[HSE] WNi₃ (I4/mmm), (100)-oriented surface, film thickness 3.5 Å (remark: doubtful: it includes the strain energy of another functional's geometry): specific surface energy = 2.78 J m⁻²
[HSE] Mg6Ga2N (Fm-3m), (111) surface, 14.9 Å film: calculated band gap = 0.00 eV
[r²SCAN] Cu₆InGa (P6̄m2), neutral Ga on the Cu site (Ga_Cu) (site 2 of 2), 24-atom cell, μ_i = μ_i(pure element): E_f = 0.10 eV
[r²SCAN] TaNbPt₁₄ (P4/mmm), neutral missing Pt atom (v_Pt) (site 1 of 5), 32-atom cell, μ_i = μ_i(pure element): E_f = 0.73 eV